DFT results

An Au atom occupying a Mg lattice site (site 3 of 3) in Mg9In4 (space group I4/m) (1 in 27) was studied in GGA-PBEsol, where its substitution energy equals -0.7 eV.